According to HSE06, zirconium(IV) molybdate in C2/c has a photon energy at which the absorption coefficient reaches 10 μm⁻¹ of 4.723 eV, a reflectance at 589 nm of 14.74 %, a real part of the complex refractive index at 589 nm of 2.246, an Im(ñ) at 589 nm of 0.000, a real part of the complex refractive index at 193 nm of 2.397 and an Im(ñ) at 193 nm of 1.510.